DFT results

Formula & System & Method & Remark & Enthalpy change of the reaction at 298 K [eV] \\
\hline
reaction RuH2(PF3)4(g) + 4 N2O(g) → Ru(s) + 4 POF3(g) + H2(g) + 4 N2(g) & - & ωB97M(2) with measured sublimation enthalpies & the same calculation in ωB97M-V missed its lab check & -12.80 \\
reaction of MoO₂F₂ gas with 3 CH₃CH(CH₃)OH gas to form solid molybdenum, 3 CH₃C(CH₃)O(g), 2 H₂O(g) and 2 HF(g) & - & ωB97M(2) with measured sublimation enthalpies & the same calculation in ωB97M-V missed its lab check & 1.51 \\
reaction Rh(hfac)(CO)2(g) + 2 CH3CH2OH(g) → Rh(s) + 2 CH2CO(g) + 3/2 C2H2(g) + 4 CO(g) + 6 HF(g) & hfac: hexafluoroacetylacetonate & CCSD(T) with measured sublimation enthalpies & - & 5.21 \\